wurtzite-stannite Cu$_2$ZnSiSe$_4$, Pb$_{Si}$, 1 in 4
functional: LDA
remark: doubtful: it includes the strain energy of another functional's geometry
energy of substitution: 1.06 eV

Ca2 Ga2 Sr1 (100) surface [I4/mmm], 7.3 Å film
functional: HSEsol
workfunction: 2.91 eV

Al1 Mo4 Nb5 [P4/mmm], neutral C$_{i}$, 40-atom cell
functional: r2SCAN
electronic DOS in a window of about ±0.4 eV centered on the Fermi energy: 0.650 states/eV per atom

Al2 S3 [R$\bar{3}$], neutral Li$_{i}$, 70-atom cell
functional: r2SCAN
computed maximum gap around the Fermi energy: 2.652 eV
computed HOMO-LUMO gap: 0.000 eV
measured: undoped Al2 S3 (wurtzite): band gap 4.1 eV (298 K)

Ge1 Pt2 Y1 [P6$_3$/mmc], neutral Ge$_{Y}$, 32-atom cell
functional: r2SCAN
mean outward relaxation of the nearest neighbours around the defect: -0.024 Å
largest host-atom relaxation distance: 0.137 Å

ordered YAs$_{0.75}$Sb$_{0.25}$ [Cmmm]
functional: r2SCAN
E$_f$: -1.71 eV/atom

Ag1 Sb3 Sn2 [Cc], neutral Ag$_{Sn}$ (site 2 of 2), 36-atom cell, from the pure elements
functional: r2SCAN
defect formation energy: 0.86 eV

Al1 Ga1 Te3 (010) surface [Cc], 6.3 Å film
functional: HSE06
surface energy σ: 0.31 J/m2